First-principles data

| formula | space group | system | functional | remark | result |
|---|---|---|---|---|---|
| gaseous Mo(MeCp)(CO)2 | - | name: dicarbonyl(methylcyclopentadienyl)molybdenum | binary-encounter-Bethe (BEB) theory on Hartree-Fock orbitals with an ωB97M-V threshold | not checked against measurements; its ionization threshold is unsure; Hartree-Fock's electronic state may differ from DFT's | total electron impact ionisation cross-section at 50 eV 21.9 Å²; total electron impact ionisation cross-section at 70 eV 23.5 Å²; total electron impact ionisation cross-section at 100 eV 23.2 Å²; total electron impact ionisation cross-section at 200 eV 18.8 Å²; total electron impact ionisation cross-section at 500 eV 11.2 Å²; total electron impact ionisation cross-section at 1000 eV 6.87 Å² |
| α-cristobalite SiO2(101) with 4.9 Si-H per nm² | - | recoil ejection of H from the surface, one trajectory with 4.518 eV imparted along the outward normal to the topmost atom, H, held to the surface by 1 H-Si bond, 1.63 nm² surface cell at 0 K | r²SCAN molecular dynamics | - | PE gain (t = 1.93 fs) 1.27 eV; PE gain (t = 4.42 fs) 2.94 eV; PE gain (t = 8.16 fs) 3.78 eV; PE gain (t = 13.55 fs) 4.11 eV |
| the Σ51 (117)[1-10] symmetric tilt grain boundary in bcc W | - | - | r2SCAN | - | nearest-neighbour W–W spacing (minimum) 2.60 Å |
| Hdmap adsorbed on Cu(111) | - | Hdmap: 1-dimethylamino-2-propanol | rev-vdW-DF2 | this method missed its lab check | E_ads (negative if bound) -0.78 eV; ΔE_form (ref. CH4(g), H2O(g), NH3(g), H2(g)) 3.73 eV |
| m-ZrO2(-111) hydroxylated with 4.5 bridging OH nm⁻² | - | reaction O-H* + MoO2Cl2 → O-MoO2Cl* + HCl at a full inhibitor layer of acetic acid (bound by AcOH + OH* → C2H3O2* + H2O; 4.5 per nm²), less one molecule per cell,, 1.33 nm² supercell, gas pressure 10 Pa | transition-state theory on rev-vdW-DF2//r²SCAN+rVV10 | not checked against measurements; with estimated vibrations | Arrhenius activation energy at 400 °C, relative to the adsorbed state 1.25 eV; decadic logarithm of the rate coefficient in s⁻¹ for reaction out of the adsorbed state at 400 °C 3.8; log10 of the reaction probability per impingement at T = 400 °C -2.6 |
| underdense amorphous InGaZnO4 of density 4.75 g/cm³ | - | O atom (bonded to 1 In and 2 Ga; 3.22 Å from the defect) at interstitial H (charge +1; as a hydroxyl; nearest metals Zn at 2.4 Å, In at 2.5 Å, Zn at 2.6 Å, Ga at 3.3 Å and Ga at 3.7 Å) | r2SCAN | such values missed their lab check; a learned potential made the glass | nuclear quadrupole coupling constant C_Q of ¹⁷O -4.87 MHz; η (EFG) 0.76 |
| P-doped silica glass (PSG, atomic P/Si = 1/8, Si32P4O74 supercell) | - | reaction P=O + NH3 → P(NH2)-OH of one molecule with one P=O bond, for one 1.45 Å P=O bond chosen for a low-energy transition state, attacked P bonded to 4 O, double-bonded O to 1 P | r²SCAN+rVV10 | the glass is a bond-switching model; other bonds change too | zero-point contribution to the precursor-state energy (referenced to the gas-phase molecule and pristine glass) 0.18 eV |
| diamond cubic Si | Fd-3m | interstitial H next to interstitial O, charge 0, spin 1/2, about Cs symmetry, nucleus: Si with 1 H at 1.72 Å and 3 Si at 2.32 Å, with the most spin | PBEsol on HSE06 geometries | this charge is never the stable one; probably depends on the cell's size; the isotropic part lacks core polarization | Si-29 contact hyperfine constant -45.4 MHz; axial spin-dipolar term b of the ²⁹Si A-tensor (A∥ = a_iso + 2b) -18.6 MHz |